Simulation summary

Q: What does PBEsol give for polar orthorhombic (Pca21) HfO2 with Gd on 6.25% of the cation sites and compensating vacancies on 1.56% of the O sites ((001) film at 0% biaxial strain, one quasi-random Hf30Gd2O63 cell, lowest unconstrained path found for polarization reversal in 32 formula units) (remark: not checked against measurements; the path passes a structure below both polar states)?
A: The ferroelectric switching energy barrier is 31.2 meV per formula unit.

Task: estimate the PBEsol result for wurtzite BeO with Mg on 16.7% of the cation sites (stress-free, one quasi-random Be40Mg8O48 cell, lowest unconstrained path found for polarization reversal in 48 formula units) (remark: not checked against measurements).
Answer: ferroelectric switching energy barrier 40.8 meV per formula unit